DFT results

Calculations on Ga2AlP2As [#44] with HSE06 (remark: doubtful: it includes the strain energy of another functional's geometry) yield an energy of formation of -0.56 eV per atom.